Formula; Symmetry; Case; Method; Volume [Å³/atom]
FrRb2Ag3As2; R-3m; -; MS2; 30.8
BAl4SbAs4; Imm2; at 6 GPa; DFT (PBEsol); 20.4
rhombohedral NaGeP; R3m; -; N12; 21.2
monoclinic CsLiSnBr4Cl2; C2; -2% biaxial strain in the (001) plane; DFT (r2SCAN); 35.2
trigonal HgAlSF; P3m1; -; DFT (LDA); 21.3
cubic LaCu4In; F-43m; -; SevenNet-0 (machine-learned potential); 16.9
La2Y2PSbBi2; P2/m; +1.2% biaxial strain in the (100) plane; hybrid DFT (HSE06); 31.6
monoclinic YSc3Hf4Ag4; Cm; -; HSEsol; 21.0
Mg2SnS3O; Cm; -; hybrid DFT (HSE06); 21.4
AlBAs2; P-4m2; -0.5% biaxial strain in the (001) plane; DFT (r2SCAN); 18.0
In2Ga4P3Sb3; P3m1; -; DFT (r2SCAN); 26.3
PdAuCu2; R3m; -; N12; 14.1